1. Ba2SrFe3O9 [P-3m1, #164]: PBEsol+DMFT calculated band gap Eg 0.00 eV
2. CuTePSe [R3m, #160]: HSE06 calculated band gap Eg 0.27 eV